## Y4Mg3Ag (P4/mmm)
DFT-r2SCAN results
Im ε_inter at ħω = 3 eV: 9.9
Im ε_inter at ħω = 5 eV: 5.3